DFT results

- Ti2N in P42/mnm, Br trapped at a vacancy of Ti, Br next to 4 N and 5 Ti: r²SCAN minimum Br-N distance 2.49 Å, minimum Br-Ti distance 2.51 Å, Br offset from the closest perfect-lattice Ti position (a vacancy) 1.19 Å